Calculations on Pt at the Ba position in tetragonal BaTiO3 (space group P4mm) with r2SCAN with HSE06 band edges (remark: the perfect host is probably unstable at 0 K; a charge may not be stable; a further charge may be stable) yield a most positive thermodynamically stable charge state of 6 e.
Calculations on O at the As position in ordered AlSb0.5As0.5 (space group P-4m2) (atomically ordered alloy) with r2SCAN+rVV10 with HSE06 band edges (remark: a further charge may be stable; this method missed its lab check) yield a most positive thermodynamically stable charge state of 1 e and a lower limit of the stable charge states of -1 e.
Calculations on Bi at the Ta position in B-Ta2O5 with DD-RSH-CAM (remark: a further charge may be stable) yield a most positive thermodynamically stable charge state of 1 e.
Calculations on Na on Pb's site in galena (PbS) (space group Fm-3m) with DD-RSH-CAM (remark: this method missed its lab check) yield a most positive thermodynamically stable charge state of 0.00 e and a lower limit of the stable charge states of -1 e.